Computed values

r2SCAN gives β-Ti3Au (Pm-3n, no. 223) an electronic density of states near the Fermi level (within about 0.4 eV) of 1.000 states/eV per atom.
HSE12 predicts that strontium incorporated on the lanthanum sublattice in La2RhPt3Si4 (C222, no. 21) (1 in every 6 substituted) has an electronic density of states near the Fermi level (within about 0.4 eV) of 0.355 states/eV per atom.
LDA gives nitrogen incorporated on the oxygen sublattice (site 2 of 2) in inverse trirutile WV2O6 (doped with 8.33% nitrogen) an electronic density of states near the Fermi level (within about 0.4 eV) of 0.574 states/eV per atom, a DOS spin polarization near EF of 55.38 %, a total spin magnetic moment of the cell of 6.942 μ_B and a largest single-site spin moment (m_max) of 1.587 μ_B.
r2SCAN predicts that cadmium incorporated on the molybdenum sublattice in A15 Mo3Ir (1 in every 24 substituted) has an electronic density of states near the Fermi level (within about 0.4 eV) of 0.922 states/eV per atom.
r2SCAN predicts that a neutral Nb vacancy in TiNb2Ge6 (C222) (36-atom cell) has an electronic density of states near the Fermi level (within about 0.4 eV) of 0.345 states/eV per atom.
SOGGA predicts that a neutral Ba-on-Ca antisite in BaCaZnIn (F-43m) (32-atom cell) has an electronic density of states near the Fermi level (within about 0.4 eV) of 0.730 states/eV per atom.
r2SCAN gives a neutral O interstitial in MgIrP (P31m) (27-atom cell) an electronic density of states near the Fermi level (within about 0.4 eV) of 0.231 states/eV per atom.
r2SCAN+SOC predicts that Sr substituting for Ca in CaYS2 (P63/mmc) (1 in 8) has an electronic density of states near the Fermi level (within about 0.4 eV) of 0.341 states/eV per atom.